| Compound | Symmetry | Case | Method | Remark | Result |
|---|---|---|---|---|---|
| ZnP2S6 | C2/c | S vacancy defect, site 8f at 0.13 0.29 0.1 | r²SCAN with HSE06 band edges | further charges may be stable | (+2/0) thermodynamic transition level above the valence band edge 0.87 eV; (+2/0) thermodynamic transition level below the conduction band edge 2.18 eV |
| Ba4AgAuO6 | Cmcm | Au-on-Ba antisite, site 8g at 0.15 0.93 0.25 | r²SCAN with HSE06 band edges | further charges may be stable | (+1/0) thermodynamic transition level above the valence band edge 0.32 eV; (+1/0) thermodynamic transition level below the conduction band edge 2.74 eV; (0/−1) thermodynamic transition level above the valence band edge 0.81 eV; (0/−1) thermodynamic transition level below the conduction band edge 2.26 eV; (−1/−3) thermodynamic transition level above the valence band edge 2.49 eV; (−1/−3) thermodynamic transition level below the conduction band edge 0.57 eV |
| paracelsian-type SrGa2Si2O8 | - | Si-on-Ga antisite, site 4e at 0.07 0.69 0.05 | r²SCAN with HSE06 band edges | further charges may be stable | (+1/0) thermodynamic transition level above the valence band edge 5.53 eV; (+1/0) thermodynamic transition level below the conduction band edge 0.44 eV |
| RbLuO2 | R-3m | F on O's site | HSE | further charges may be stable | (+1/0) thermodynamic transition level above the valence band edge 4.98 eV; (+1/0) thermodynamic transition level below the conduction band edge 0.04 eV |
| α-Al2O3 | R-3c | La on Al's site next to a vacancy of O | HSE | - | (+2/+1) thermodynamic transition level above the valence band edge 4.21 eV; (+2/+1) thermodynamic transition level below the conduction band edge 3.90 eV; (+1/0) thermodynamic transition level above the valence band edge 4.69 eV; (+1/0) thermodynamic transition level below the conduction band edge 3.42 eV; (0/−1) thermodynamic transition level above the valence band edge 6.98 eV; (0/−1) thermodynamic transition level below the conduction band edge 1.13 eV |
| KLaS2 | R-3m | Mg on La's site | r²SCAN+rVV10 with HSE06 band edges | - | (+3/+1) thermodynamic transition level above the valence band edge 0.65 eV; (+3/+1) thermodynamic transition level below the conduction band edge 2.84 eV; (+1/0) thermodynamic transition level above the valence band edge 0.93 eV; (+1/0) thermodynamic transition level below the conduction band edge 2.56 eV; (0/−1) thermodynamic transition level above the valence band edge 0.99 eV; (0/−1) thermodynamic transition level below the conduction band edge 2.50 eV |
| 15R-silicon carbide | R3m | Si-on-C antisite, site 3a at 0 0 0.05 | r²SCAN with HSE06 band edges | - | (+1/0) thermodynamic transition level above the valence band edge 0.59 eV; (+1/0) thermodynamic transition level below the conduction band edge 2.27 eV |
| Y2(CO3)3 (yttrium(III) carbonate) | I2_13 | O vacancy defect | DD-RSH-CAM | - | (−1/−2) thermodynamic transition level above the valence band edge 9.18 eV; (−1/−2) thermodynamic transition level below the conduction band edge 1.28 eV |
| Sr3Al2As4 | C2/c | Al self-interstitial | HSE | - | (+3/+2) thermodynamic transition level above the valence band edge 0.86 eV; (+3/+2) thermodynamic transition level below the conduction band edge 0.91 eV; (+2/+1) thermodynamic transition level above the valence band edge 0.90 eV; (+2/+1) thermodynamic transition level below the conduction band edge 0.88 eV; (+1/0) thermodynamic transition level above the valence band edge 1.32 eV; (+1/0) thermodynamic transition level below the conduction band edge 0.46 eV |
| AgInTeS | Cc | Ag-on-In antisite | r²SCAN+rVV10 with HSE06 band edges | further charges may be stable | (−1/−2) thermodynamic transition level above the valence band edge 0.92 eV; (−1/−2) thermodynamic transition level below the conduction band edge 0.23 eV |
| AgCuCdSiTe4 | I-4 | Cd on Ag's site | r²SCAN+rVV10 with HSE06 band edges | - | (+1/0) thermodynamic transition level above the valence band edge 1.15 eV; (+1/0) thermodynamic transition level below the conduction band edge 0.01 eV |
| GaAl3O6 | R-3 | Ga vacancy defect | r²SCAN with HSE06 band edges | further charges may be stable | (−2/−3) thermodynamic transition level above the valence band edge 3.20 eV; (−2/−3) thermodynamic transition level below the conduction band edge 3.68 eV |
| LiNbO3-type magnesium metatitanate | - | interstitial H atom | HSE | - | (+1/0) thermodynamic transition level above the valence band edge 4.21 eV; (+1/0) thermodynamic transition level below the conduction band edge 0.90 eV; (0/−1) thermodynamic transition level above the valence band edge 4.85 eV; (0/−1) thermodynamic transition level below the conduction band edge 0.26 eV |
| δ-germanium(IV) sulfide | - | interstitial H atom | HSE | - | (+1/−1) thermodynamic transition level above the valence band edge 2.33 eV; (+1/−1) thermodynamic transition level below the conduction band edge 1.02 eV |
| SrLuCuS3 | Cmcm | Lu-on-Sr antisite | HSE | - | (+1/0) thermodynamic transition level above the valence band edge 2.23 eV; (+1/0) thermodynamic transition level below the conduction band edge 0.04 eV |
| Ag2Ga2Se3S | C2 | Ag vacancy defect | DD-RSH-CAM | - | (0/−1) thermodynamic transition level above the valence band edge 0.06 eV; (0/−1) thermodynamic transition level below the conduction band edge 2.05 eV |
| Cu2MgSiSe2S2 | Fmm2 | Li on Mg's site | r²SCAN with HSE06 band edges | - | (0/−1) thermodynamic transition level above the valence band edge 0.14 eV; (0/−1) thermodynamic transition level below the conduction band edge 2.27 eV |
| CaZrSi2O7 | C2 | Al on Si's site | r²SCAN with HSE06 band edges | - | (0/−1) thermodynamic transition level above the valence band edge 1.24 eV; (0/−1) thermodynamic transition level below the conduction band edge 5.36 eV |
| full-Heusler Ru2TiSn | - | As at the Sn position | r²SCAN with HSE06 band edges | further charges may be stable | (+1/0) thermodynamic transition level above the valence band edge 0.67 eV; (+1/0) thermodynamic transition level below the conduction band edge 0.00 eV |
| CdZnSe2 | P3m1 | N at the Se position, site 1b at 1/3 2/3 0.85 | r²SCAN+rVV10 with HSE06 band edges | further charges may be stable | (0/−1) thermodynamic transition level above the valence band edge 0.20 eV; (0/−1) thermodynamic transition level below the conduction band edge 1.55 eV |
| Ba2OTe | P4/nmm | Tm on Ba's site, site 2a at 0.75 0.25 0 | HSE | 4f levels left out | (+1/0) thermodynamic transition level above the valence band edge 2.58 eV; (+1/0) thermodynamic transition level below the conduction band edge 0.02 eV |
| CaMgGe | Pnma | Al at the Mg position | HSE | further charges may be stable | (+1/0) thermodynamic transition level above the valence band edge 0.28 eV; (+1/0) thermodynamic transition level below the conduction band edge 0.01 eV |
| LuBi(BO3)2 | R-3 | interstitial H atom | r²SCAN with HSE06 band edges | - | (+1/−1) thermodynamic transition level above the valence band edge 3.04 eV; (+1/−1) thermodynamic transition level below the conduction band edge 2.21 eV |
| BiO2 (bismuth tetroxide) | C2/c | F at the O position, site 8f at 0.18 0.44 0.66 | r²SCAN with HSE06 band edges | further charges may be stable | (+1/−1) thermodynamic transition level above the valence band edge 2.10 eV; (+1/−1) thermodynamic transition level below the conduction band edge 0.24 eV |